DFT results

With DFT (r2SCAN), we obtain for intermetallic Ag₇Hg₂ (P-3m1, #164) a ΔHf of 0.04 eV atom⁻¹.
Calculations on Sr₄ON (P2/m, #10) with DFT (r2SCAN) yield a ΔHf of -1.27 eV atom⁻¹.